| crystal | symmetry | theory | remark | highest-frequency Γ mode without LO–TO splitting [cm^-1] |
|---|---|---|---|---|
| Bi4 S3 Sb2 | #164 | HSE06+D3 | without LO-TO splitting | 231 |